Calculated properties

| compound | space group | case | method | remark | result |
|---|---|---|---|---|---|
| CuAlGe | F-43m, no. 216 | neutral Cu_Ge, 24-atom cell, from the pure elements | optB86b-vdW | doubtful: it includes the strain energy of another functional's geometry | energy of formation 0.1 eV |
| BaSi2 | R-3m, no. 166 | La_Ba, 1 in 8 | TPSS | doubtful | average DOS within approximately ±0.4 eV of the Fermi level 0.313 states/eV per atom |
| CaRhGa3 | I4mm | Li substituting for Ga (8-fold site), 1 in 15 | r2SCAN | - | energy of substitution 0.5 eV |
| Cs2TlRuF6 | Fm-3m, no. 225 | - | r2SCAN | - | a 9.277 Å; D_calc 5.701 g/cm3; ⟨dNN⟩ 2.326 Å; shortest interatomic contact 2.005 Å |
| SrMoF6(110) slab | I4/m, no. 87 | 13.0 Å film | AM05 | - | vacuum work function 4.3 eV |
| LaNiAu2(001) slab | Cmcm, no. 63 | 11.2 Å film | r2SCAN | - | ⟨dNN⟩ 2.671 Å; slab thickness d between the centres of the outermost atoms 10.24 Å; shortest interatomic contact 2.598 Å |
| YCo2BGe | - | film with its surfaces parallel to the (100) planes, about 7 Å thick (on the ordered crystal's own axes), with Ni for the outermost Co | HSE12 | - | vacuum work function 3.5 eV |
| Ca2Au2Zn(100) slab | P4/mbm, no. 127 | 3.7 Å film | PBEsol | - | specific surface energy 0.9 J/m^2 |
| LiZnPO4 | I-4, no. 82 | Ge_P, 1 in 5 | PBEsol | - | energy of substitution 5.3 eV |
| VRu2Zn(110) slab | Fm-3m, no. 225 | 4.2 Å film | HSE06 | doubtful: it includes the strain energy of another functional's geometry | specific surface energy 2.4 J/m^2 |
| NaCa3Bi2H | Immm | (100) surface, 6.9 Å film | r2SCAN | - | slab thickness d between the centres of the outermost atoms 6.187 Å; shortest interatomic contact 2.299 Å |
| La8P4S3 | C2/m, no. 12 | neutral V_S (site 1 of 2), 30-atom cell, from the pure elements | LDA | doubtful: it includes the strain energy of another functional's geometry | energy of formation 5.2 eV |